Calculated properties

| crystal | system | theory | remark | log10 of the site-normalized net reaction rate in s⁻¹ at 150 °C, with competing channels neglected | log10 of the site-normalized net reaction rate in s⁻¹ at 250 °C, with competing channels neglected | log10 of the site-normalized net reaction rate in s⁻¹ at 350 °C, with competing channels neglected |
|---|---|---|---|---|---|---|
| amorphous SiO2 with 4.1 OH/nm² | reaction O-H* + HfCp(NMe2)3 → O-Hf(C5H5)(NMe2)2* + HNMe2 (HfCp(NMe2)3 = (cyclopentadienyl)tris(dimethylamido)hafnium) at a full inhibitor layer of HCOOH (bound by HCOOH + OH* → CHO2* + H2O; 4.1 per nm²), less one molecule per cell,, 1.45 nm² cell, gas at 10 Pa | transition-state theory on ωB97M-V//r2SCAN+rVV10 | not checked against measurements; from a constrained structure, not a true saddle; one patch of a glass that a learned potential made; other bonds change too; the slab has a lower form; with estimated vibrations | 4.1 | 4.1 | 4.0 |